DFT results

bare copper(111), reaction Ru(EtCp)2 → Ru(EtCp)* + EtCp* (Ru(EtCp)2 = bis(ethylcyclopentadienyl)ruthenium) at a full inhibitor layer of 1,2,4-triazole (bound by triazole → C2H2N3* + ½ H2; 5.4 per nm²), 1.48 nm² surface unit cell, gas-phase pressure of 10 Pa | transition-state theory on rev-vdW-DF2//r2SCAN+rVV10 (remark: not checked against measurements; a lower path may exist; from a constrained structure, not a true saddle; the final products' energy is unknown; the inhibitors move aside, over an unknown barrier; with estimated vibrations) | log10 of the net turnover frequency in s⁻¹ at 150 °C, neglecting competing reactions: -61.9 | log10 of the net turnover frequency in s⁻¹ at 250 °C, neglecting competing reactions: -50.2 | log10 of the net turnover frequency in s⁻¹ at 350 °C, neglecting competing reactions: -42.2
bare Ru(0001), reaction C6H18NSi2* → CH2* + C5H16NSi2* at a full inhibitor layer of hexamethyldisilazane (bound by SiMe3(NHSiMe3) → Si2C6H18N* + ½ H2; 1.9 per nm²), 1.57 nm² cell | transition-state theory on optB88-vdW//r2SCAN+rVV10 (remark: r2SCAN+rVV10 missed its lab check on layers' densities and losses; faster ways of decomposing weren't searched; the product can fall back, so it assumes a further step that takes 1 s; the products may lie far above their lowest places; with estimated vibrations) | log10 of the net turnover frequency in s⁻¹ at 150 °C, neglecting competing reactions: 3.6 | log10 of the net turnover frequency in s⁻¹ at 250 °C, neglecting competing reactions: 2.8 | log10 of the net turnover frequency in s⁻¹ at 350 °C, neglecting competing reactions: 2.2 | log10 of the net turnover frequency in s⁻¹ at 450 °C, neglecting competing reactions: 1.8
non-crystalline SiO<sub>2</sub> with 4.1 surface OH groups per square nanometer, reaction O-[C3H9Si]* + LaCp3 → O-La(C5H5)2* + [C3H9Si]C5H5 (LaCp3 = tris(cyclopentadienyl)lanthanum) at a full inhibitor layer of (dimethylamino)trimethylsilane (bound by SiMe3(NMe2) + H* → SiC3H9* + C2H7N; 2.8 per nm²), 1.45 nm² surface unit cell, gas-phase pressure of 10 Pa | transition-state theory on r2SCAN+rVV10 (remark: not checked against measurements; a higher saddle may lie on the way; from a constrained structure, not a true saddle; one patch of a glass that a learned potential made; the slab has a lower form; the true top may be higher; with estimated vibrations) | log10 of the net turnover frequency in s⁻¹ at 150 °C, neglecting competing reactions: -21.2 | log10 of the net turnover frequency in s⁻¹ at 250 °C, neglecting competing reactions: -17.5 | log10 of the net turnover frequency in s⁻¹ at 350 °C, neglecting competing reactions: -14.9
clean, unfunctionalized surface of amorphous HfO<sub>2</sub>, reaction [C4H9S]* + Hf(NMe2)4 → NMe2* + [C4H9S]Hf(NMe2)3 (Hf(NMe2)4 = tetrakis(dimethylamido)hafnium) at a full inhibitor layer of butanethiol (bound by BuSH → C4H9S* + H*; 0.8 per nm²), 1.19 nm² surface unit cell, gas-phase pressure of 10 Pa | transition-state theory on rev-vdW-DF2//r2SCAN+rVV10 (remark: not checked against measurements; in the adsorbed product the ligand only bridges to the surface; no saddle was found; one patch of a glass that a learned potential made; the products lie above the transition state; with estimated vibrations) | log10 of the net turnover frequency in s⁻¹ at 150 °C, neglecting competing reactions: -10.5 | log10 of the net turnover frequency in s⁻¹ at 250 °C, neglecting competing reactions: -5.3 | log10 of the net turnover frequency in s⁻¹ at 350 °C, neglecting competing reactions: -2.2
bare tungsten(110), reaction Ta(NMe2)5 → Ta(NMe2)4* + NMe2* (Ta(NMe2)5 = pentakis(dimethylamido)tantalum) at a full inhibitor layer of butanethiol (bound by BuSH → C4H9S* + ½ H2; 6.1 per nm²), less one molecule per cell,, 1.48 nm² surface unit cell, gas-phase pressure of 10 Pa | transition-state theory on optB88-vdW//r2SCAN+rVV10 (remark: not checked against measurements; from a constrained structure, not a true saddle; the final products' energy is unknown; the inhibitors move aside, over an unknown barrier; the reference layer relaxed to a lower form; with estimated vibrations) | log10 of the net turnover frequency in s⁻¹ at 150 °C, neglecting competing reactions: -92.3 | log10 of the net turnover frequency in s⁻¹ at 250 °C, neglecting competing reactions: -75.8 | log10 of the net turnover frequency in s⁻¹ at 350 °C, neglecting competing reactions: -64.7
clean (100) surface of TiN, reaction [C4H9S]* + AlHMe2 → Me* + [C4H9S]AlHMe (AlHMe2 = hydridodimethylaluminium) at a full inhibitor layer of butanethiol (bound by BuSH → C4H9S* + ½ H2; 5.6 per nm²), 1.78 nm² surface unit cell, gas-phase pressure of 10 Pa | transition-state theory on optB88-vdW//r2SCAN+rVV10 (remark: not checked against measurements; from a constrained structure, not a true saddle; in the adsorbed product the ligand only bridges to the surface; its electronic state is in doubt; other bonds change too; the reference layer relaxed to a lower form; the top may be a constrained point on the way into the layer; with estimated vibrations) | log10 of the net turnover frequency in s⁻¹ at 150 °C, neglecting competing reactions: -10.8 | log10 of the net turnover frequency in s⁻¹ at 250 °C, neglecting competing reactions: -8.6 | log10 of the net turnover frequency in s⁻¹ at 350 °C, neglecting competing reactions: -7.2
amorphous Si3N4 with 4.3 NH2 and 4.3 NH per nm², reaction [C9H21NO3Si]H* + Ru(EtCp)2 → [C9H21NO3Si]Ru(EtCp)* + EtCpH (Ru(EtCp)2 = bis(ethylcyclopentadienyl)ruthenium) at a full inhibitor layer of (3-aminopropyl)triethoxysilane (bound by APTES → SiC9H22NO3* + H*; 1.7 per nm²), less one molecule per cell,, 1.16 nm² cell, gas at 10 Pa | transition-state theory on rev-vdW-DF2//r2SCAN+rVV10 (remark: not checked against measurements; its edge-sharing tetrahedra may be unusually reactive; one patch of a glass that a learned potential made; the slab has a lower form; with estimated vibrations) | log10 of the net turnover frequency in s⁻¹ at 150 °C, neglecting competing reactions: -26.6 | log10 of the net turnover frequency in s⁻¹ at 250 °C, neglecting competing reactions: -21.8 | log10 of the net turnover frequency in s⁻¹ at 350 °C, neglecting competing reactions: -18.5